{"compound": "rhombohedral AuCoSn₆", "space_group": "R3̄", "method": "HISS", "DOS near EF (about ±0.2 eV) [states/eV per atom]": 0.380}
{"compound": "tetragonal PtS (platinous sulfide)", "space_group": "P4₂/m", "system": "+2.25% shear strain between [100] and [001]", "method": "GFN1-xTB (tight binding)", "calculated lowest direct bandgap [eV]": 0.623, "experiment": "PtS (tetragonal, B17, P42/mmc): band gap = 0.64 eV (polycrystal, thermal gap, p-type)"}